Calculated properties

Ga_Hf defect near the interface between amorphous HfO<sub>2</sub> and the amorphous InGa<sub>3</sub>Zn<sub>2</sub>O<sub>8</sub> beneath it, interface 1, depth 1.7 Å into a-HfO<sub>2</sub>, 5 oxygen neighbors by HSE06 hybrid DFT (remark: one site in one model; this method missed its lab check; includes rebonding) -> vertical trap level E<sub>T</sub> − E<sub>V</sub>(a-InGa<sub>3</sub>Zn<sub>2</sub>O<sub>8</sub>) for charge 0 → -1 2.35 eV, Franck-Condon shift in the final state of the 0 → -1 charge transition 1.31 eV, offset ΔQ of the potential energy minima in the configuration coordinate diagram, 0/-1 5.4 amu^½ Å